Calculated properties

gas-phase dissociation SnMeCl⁺ → SnCl⁺ + CH3 / ωB97M-V//ωB97X-D3(BJ) (remark: not checked against measurements) / ΔE of dissociation at 0 K 0.98 eV
gas-phase dissociation InBr3(SMe2)⁻ → InBr3⁻ + Me2S / ωB97M-V//ωB97X-D3(BJ) (remark: not checked against measurements) / ΔE of dissociation at 0 K 0.30 eV
the gas-phase dissociation ZrCl2I⁻ → ZrClI⁻ + Cl / ωB97M-V//ωB97X-D3(BJ) (remark: not checked against measurements; a ground state's spin is unsure) / ΔE of dissociation at 0 K 5.18 eV
gas-phase dissociation Mo(MeCp)(CO)2(NO)⁺ → Mo(MeCp)(CO)2 + NO⁺ / ωB97M-V//ωB97X-D3(BJ) (remark: not checked against measurements; far from the other functionals; the double hybrid and the other functionals disagree) / ΔE of dissociation at 0 K 5.15 eV
gas-phase dissociation RhCp(OH2)⁻ (in loosely held pieces) → Rh(OH2)⁻ (as loosely held pieces) + Cp / ωB97M-V//ωB97X-D3(BJ) (remark: not checked against measurements) / ΔE of dissociation at 0 K 2.78 eV
gas-phase reaction Ru(CO)2(PH3)⁻ → Ru(CO)(PH3)⁻ + CO / ωB97M-V//ωB97X-D3(BJ) (remark: not checked against measurements) / ΔE of dissociation at 0 K 1.93 eV
the gas-phase dissociation TeCl(NEtMe)⁻ → Te(NEtMe)⁻ + Cl / ωB97M-V//ωB97X-D3(BJ) (remark: not checked against measurements) / ΔE of dissociation at 0 K 2.60 eV
gas-phase dissociation SiMe2Br2⁻ → SiMeBr2⁻ + CH3 / ωB97M-V//ωB97X-D3(BJ) (remark: not checked against measurements) / ΔE of dissociation at 0 K 1.71 eV
gas-phase reaction AlClI⁻ → AlCl⁻ + I / ωB97M-V//ωB97X-D3(BJ) (remark: not checked against measurements) / ΔE of dissociation at 0 K 3.94 eV
formation of the O⁺ fragment ion from gaseous BOI⁺ by neutral loss of BI / ωB97M-V//ωB97X-D3(BJ) (remark: not checked against measurements; unsure, as CCSD(T) disagrees) / ΔE of dissociation at 0 K 11.39 eV
the gas-phase dissociation GeH3(CF3)⁻ → GeH3 + CF3⁻ / ωB97M-V//ωB97X-D3(BJ) (remark: not checked against measurements; the ion is at best metastable) / ΔE of dissociation at 0 K 1.13 eV
the gas-phase dissociation SnMeBr⁺ → SnBr + CH3⁺ / ωB97M-V//ωB97X-D3(BJ) (remark: not checked against measurements) / ΔE of dissociation at 0 K 3.64 eV
gas-phase dissociation Ga(acac)⁻ → Ga + acac⁻, acac: acetylacetonato / ωB97M-V//ωB97X-D3(BJ) (remark: not checked against measurements) / ΔE of dissociation at 0 K 1.75 eV
gas-phase dissociation Mo(NtBu)2(OH)2⁻ → Mo(NtBu)(OH)2 + NtBu⁻ / ωB97M-V//ωB97X-D3(BJ) (remark: not checked against measurements; far from the other functionals; a ground state's spin is unsure) / ΔE of dissociation at 0 K 4.95 eV
the gas-phase dissociation SiMe2Ph⁺ → SiMePh + CH3⁺ / ωB97M-V//ωB97X-D3(BJ) (remark: not checked against measurements) / ΔE of dissociation at 0 K 6.52 eV
reaction MgS⁺(g) → Mg⁺(g) + S(g) / ωB97M-V//ωB97X-D3(BJ) (remark: not checked against measurements) / ΔE of dissociation at 0 K 2.07 eV
gas-phase dissociation Ni(CO)2(py)⁻ → Ni(CO)2⁻ + pyridine, py: pyridine / ωB97M-V//ωB97X-D3(BJ) (remark: not checked against measurements; the double hybrid and the other functionals disagree) / ΔE of dissociation at 0 K 1.06 eV
gas-phase dissociation InMe2(NEt2)⁻ → InMe2⁻ + NEt2 / ωB97M-V//ωB97X-D3(BJ) (remark: not checked against measurements) / ΔE of dissociation at 0 K 1.75 eV
the gas-phase dissociation GeCl3(O2CH)⁺ → GeCl2(O2CH)⁺ + Cl / ωB97M-V//ωB97X-D3(BJ) (remark: not checked against measurements) / ΔE of dissociation at 0 K 0.90 eV
GeOCl⁺ → GeO⁺ + Cl (gas phase) / ωB97M-V//ωB97X-D3(BJ) (remark: not checked against measurements) / ΔE of dissociation at 0 K 2.56 eV
the gas-phase dissociation InMe(CF3)⁻ → In(CF3) + CH3⁻ / ωB97M-V//ωB97X-D3(BJ) (remark: not checked against measurements) / ΔE of dissociation at 0 K 3.01 eV
gas-phase dissociation Mo(CO)3(CNMe)⁻ → Mo(CO)3⁻ + CNMe, CNMe: methyl isocyanide / ωB97M-V//ωB97X-D3(BJ) (remark: not checked against measurements) / ΔE of dissociation at 0 K 1.63 eV
the gas-phase dissociation SiF3O⁻ → SiF3⁻ + O / ωB97M-V//ωB97X-D3(BJ) (remark: not checked against measurements) / ΔE of dissociation at 0 K 6.87 eV
gas-phase dissociation S(OMe)2⁻ → S(OMe) + OCH3⁻ / ωB97M-V//ωB97X-D3(BJ) (remark: not checked against measurements) / ΔE of dissociation at 0 K 1.28 eV
the gas-phase dissociation CF3CH2CH3⁺ → CH3CHCF3 + H⁺, parent molecule: 1,1,1-trifluoropropane / ωB97M-V//ωB97X-D3(BJ) (remark: not checked against measurements) / ΔE of dissociation at 0 K 6.21 eV
the gas-phase dissociation InMe2(NMe3)⁻ → InMe(NMe3) + CH3⁻ / ωB97M-V//ωB97X-D3(BJ) (remark: not checked against measurements) / ΔE of dissociation at 0 K 2.10 eV
the gas-phase dissociation SiCl2(py)⁺ → SiCl(py)⁺ + Cl, py: pyridine / ωB97M-V//ωB97X-D3(BJ) (remark: not checked against measurements) / ΔE of dissociation at 0 K 2.69 eV
breakup of the free negative ion GaI2⁻ into GaI and I⁻ fragments / ωB97M-V//ωB97X-D3(BJ) (remark: not checked against measurements) / ΔE of dissociation at 0 K 1.22 eV
the gas-phase dissociation SiCl(SH)⁺ → SiCl⁺ + SH / ωB97M-V//ωB97X-D3(BJ) (remark: not checked against measurements) / ΔE of dissociation at 0 K 1.73 eV
gas-phase dissociation Mg(iPr-amd)⁺ → Mg⁺ + iPr-amd, iPr-amd: N,N'-diisopropylacetamidinato / ωB97M-V//ωB97X-D3(BJ) (remark: not checked against measurements) / ΔE of dissociation at 0 K 4.43 eV
gas-phase dissociation Rh(allyl)(CO)2⁻ → Rh(allyl)(CO)⁻ + CO / ωB97M-V//ωB97X-D3(BJ) (remark: not checked against measurements) / ΔE of dissociation at 0 K 1.27 eV
the gas-phase dissociation Ge(CH2Ph)Cl3⁺ → GeCl3⁺ + CH2Ph / ωB97M-V//ωB97X-D3(BJ) (remark: not checked against measurements) / ΔE of dissociation at 0 K 2.62 eV